DFT results

compound	symmetry	system	functional	calculated band-gap energy [eV]
Cd₅ZnSe₃Te₃	Cm, #8	-	r²SCAN0	2.13
CoNiTe₄(101̄0) slab	P3̄m1, #164	13.3 Å thick film	GGA-PBE	0.00